DFT results

| Compound | Symmetry | Case | Method | Remark | Maximum zone-center phonon frequency (no LO-TO splitting) [cm^-1] |
|---|---|---|---|---|---|
| SnPt2Au | P4/mmm | - | GGA-PBEsol | without LO-TO splitting | 160 |
| F | I4/m | at 0.5 GPa | PBEsol+D3(BJ) | without LO-TO splitting | 935 |